Compound; Case; Functional; Smaller of the two hydrogen normal-mode frequencies transverse to the reaction path with the host immobilized [cm^-1]; H vibrational frequency (higher of two transverse modes, frozen lattice) [cm^-1]
transition state for H penetration into the Ru(0001) surface; 1.7 H atoms per nm², between the lowest-energy surface and subsurface (depth ≤ 2.15 Å) sites; rev-vdW-DF2; 1443; 1446